Computed values

GGA-PBEsol run on Fr5CuO2Po (P4/mmm, No. 123), uniaxial [110] strain of +0.5% finished: energy relative to the unstrained cell = 0.049 meV/atom, uniaxial stress, positive in tension = 0.084 GPa
CHGNet 0.3.0 (machine-learned potential) run on TiFe2Co2Au (Imm2, No. 44), ε_biax = +1% in the (001) plane finished: energy relative to the unstrained cell = 0.854 meV/atom, mean in-plane stress, positive in tension = 0.953 GPa
rev-vdW-DF2 run on 2H-WS2 (P63/mmc), +3.38% shear strain between [11-20] and [0001] finished: energy relative to the unstrained cell = 1.013 meV/atom, shear stress = 0.508 GPa
PET-MAD-S 1.6+D3(BJ) (machine-learned potential) run on Mg2CdHg4S7 (R3m, No. 160), ε_biax = +0.5% in the (0001) plane finished: energy relative to the unstrained cell = 0.335 meV/atom, mean in-plane stress, positive in tension = 0.433 GPa
GGA-PBEsol run on In2PAs (R3m), +3% biaxial strain in the (0001) plane, other dimensions held finished: energy relative to the unstrained cell = 20.44 meV/atom, mean in-plane stress, positive in tension = 3.805 GPa
GGA-PBEsol run on Pb2CdS2Se (Cm), +1% biaxial strain in the (001) plane finished: energy relative to the unstrained cell = 1.185 meV/atom, mean in-plane stress, positive in tension = 0.736 GPa
AM05 run on Mg2CuAlSe4 (I-42m, No. 121), +3% biaxial strain parallel to (100), zero out-of-plane strain finished: energy relative to the unstrained cell = 14.97 meV/atom, mean in-plane stress, positive in tension = 3.200 GPa
vdW-DF run on Y4Se3SCl4 (Fmm2, No. 42), applied [100]–[001] shear of +2.25% finished: energy relative to the unstrained cell = 0.256 meV/atom, shear stress = 0.118 GPa
LDA run on MgCu2SiS4 (Pmn21), -1.2% biaxial strain in the (010) plane finished: energy relative to the unstrained cell = 2.213 meV/atom, mean in-plane stress, positive in tension = -1.664 GPa
r²SCAN+D3(BJ) run on WMo2S5Te (P3m1, No. 156), ε_biax = -0.5% in the (0001) plane finished: energy relative to the unstrained cell = 0.766 meV/atom, mean in-plane stress, positive in tension = -1.339 GPa
TM run on Sc2AlN3 (I4/mmm), +1% biaxial strain in the (001) plane finished: energy relative to the unstrained cell = 2.452 meV/atom, mean in-plane stress, positive in tension = 4.042 GPa
r²SCAN run on wurtzite CdO (P63mc), +2% uniaxial strain along [1-100] finished: energy relative to the unstrained cell = 0.916 meV/atom, uniaxial stress, positive in tension = 0.805 GPa
r²SCAN run on Li2PbGeS3Se (Cm, No. 8), ε_biax = -2% in the (010) plane finished: energy relative to the unstrained cell = 4.118 meV/atom, mean in-plane stress, positive in tension = -1.572 GPa
SevenNet-l3i5 (machine-learned potential) run on CsRb2InBr3Cl (Pm, No. 6), ε_biax = +1.6% in the (001) plane finished: energy relative to the unstrained cell = 0.667 meV/atom, mean in-plane stress, positive in tension = 0.154 GPa
r²SCAN+D3(BJ)-ATM run on Sb4S3SeTe2 (R3m, No. 160), applied [11-20]–[1-100] shear of +5.4% finished: energy relative to the unstrained cell = 5.901 meV/atom, shear stress = 1.266 GPa
PET-MAD-S 1.6+D3(BJ) (machine-learned potential) run on Mg2Cd2HgSeTe4 (Cm, No. 8), ε_biax = -3% in the (010) plane finished: energy relative to the unstrained cell = 11.23 meV/atom, mean in-plane stress, positive in tension = -1.851 GPa
GGA-PBEsol run on anduoite (RuAs2), uniaxial [001] strain of +1% finished: energy relative to the unstrained cell = 1.165 meV/atom, uniaxial stress, positive in tension = 2.334 GPa
r²SCAN-L run on 4H-Ag (P63/mmc, No. 194), ε_biax = +2% in the (0001) plane (remark: doubtful) finished: energy relative to the unstrained cell = 6.819 meV/atom
MS-PBEl run on chalcopyrite CuBSe2, uniaxial [110] strain of -3% finished: energy relative to the unstrained cell = 7.877 meV/atom, uniaxial stress, positive in tension = -4.707 GPa
PET-OMat-S (machine-learned potential) run on MoRu4Co (R3, No. 146), ε_biax = +0.8% in the (0001) plane finished: energy relative to the unstrained cell = 2.796 meV/atom, mean in-plane stress, positive in tension = 3.978 GPa
MACE-MPA-0 (machine-learned potential) run on wurtzite-derived Mg2PN3, uniaxial [001] strain of +0.5% finished: energy relative to the unstrained cell = 0.147 meV/atom, uniaxial stress, positive in tension = 0.858 GPa
PET-OMat-S (machine-learned potential) run on W2RuNi (Pmm2), +1% uniaxial strain along [001] finished: energy relative to the unstrained cell = 1.167 meV/atom, uniaxial stress, positive in tension = 2.772 GPa
GGA-PBEsol run on InAl3AsSb3 (Cm, No. 8), ε_biax = +1% in the (001) plane finished: energy relative to the unstrained cell = 1.630 meV/atom, mean in-plane stress, positive in tension = 0.903 GPa
LDA run on AlSiCN (P3m1, No. 156), ε_biax = +3% in the (11-20) plane finished: energy relative to the unstrained cell = 27.08 meV/atom, mean in-plane stress, positive in tension = 13.91 GPa
GGA-PBEsol run on BeZnTe2 (R3m, No. 160), ε_biax = +4.5% in the (0001) plane finished: energy relative to the unstrained cell = 33.04 meV/atom, mean in-plane stress, positive in tension = 4.435 GPa
GGA-PBEsol run on Ba2InO3F (P4/nmm, No. 129), ε_biax = +1% in the (001) plane finished: energy relative to the unstrained cell = 1.591 meV/atom, mean in-plane stress, positive in tension = 1.470 GPa
r²SCAN run on BaSrTe2 (P4/mmm), +2% uniaxial strain along [001] finished: energy relative to the unstrained cell = 3.383 meV/atom, uniaxial stress, positive in tension = 1.313 GPa
WC run on ZrAuAl (F-43m, No. 216), ε_biax = +2% in the (001) plane finished: energy relative to the unstrained cell = 9.119 meV/atom, mean in-plane stress, positive in tension = 3.651 GPa
PET-OMAD-S (machine-learned potential) run on AlPS4 (I-4, No. 82), ε_biax = -2% in the (001) plane finished: energy relative to the unstrained cell = 1.111 meV/atom, mean in-plane stress, positive in tension = -0.396 GPa
vdW-DF2 run on Rb2AsOF5 (I4mm, No. 107), ε_biax = -0.5% in the (110) plane finished: energy relative to the unstrained cell = 0.195 meV/atom, mean in-plane stress, positive in tension = -0.133 GPa
GGA-PBEsol run on Li2O (Fm-3m), +3% uniaxial strain along [001] finished: energy relative to the unstrained cell = 4.527 meV/atom, uniaxial stress, positive in tension = 6.000 GPa
GGA-PBEsol run on Hg4ZnS5 (I-4m2), +1% uniaxial strain along [100] finished: energy relative to the unstrained cell = 0.377 meV/atom, uniaxial stress, positive in tension = 0.507 GPa